First-principles data

## monoclinic gallium(III) oxide, Mn-on-Ga substitution (MnGa), charge +1, spin 3/2, on the Ga site with 6 O at a mean 2.00 Å, about Cs symmetry, nucleus: Mn with 6 O at 1.87 to 1.97 Å, part of the defect and with the most spin
DFT-HSE06 results
remark: transition-metal guests' couplings missed their lab check; the orbital term is left out, and may be large
smallest-magnitude principal value of the ⁵⁵Mn hyperfine tensor: -115 MHz
⁵⁵Mn A-tensor principal component (middle by magnitude): -126 MHz
⁵⁵Mn hyperfine matrix eigenvalue with the largest absolute value: -128 MHz
core contribution to the isotropic hyperfine coupling A_iso(⁵⁵Mn): -258 MHz